* (100)-cut slab of alpha-PbO<sub>2</sub>-type GeO<sub>2</sub> (Pbcn) with 6 cationic layers and vacuum on both sides, orientation given for a 4.3 × 5.3 × 4.8 Å bulk cell, each surface carrying 1 adsorbed H<sub>2</sub>O per 25 Å²: r2SCAN+rVV10 (remark: not checked against measurements) mean bond length of O bound to 2 cations (at the surface) 1.79 Å, mean Bader charge of O bound to 2 cations (at the surface) -1.21 e, mean bond length of O bound to 3 cations (at the surface) 1.89 Å, mean Bader charge of O bound to 3 cations (at the surface) -1.30 e, mean bond length of OH bound to 1 cation (at the surface) 1.79 Å, mean Bader charge of OH bound to 1 cation (at the surface) -0.62 e
* free-standing ZrO<sub>2</sub> slab (parent phase: polar orthorhombic Pca21, orientation: (011), cation layers: 4), polar axis along c, 3 H<sub>2</sub>O adsorbed on each surface and 1 H⁺ transferred from the positive to the negative surface per 38 Å² cell: r2SCAN+rVV10 (remark: not checked against measurements) mean bond length of O bound to 2 cations (at the polarization's positive face) 2.01 Å, mean Bader charge of O bound to 2 cations (at the polarization's positive face) -1.28 e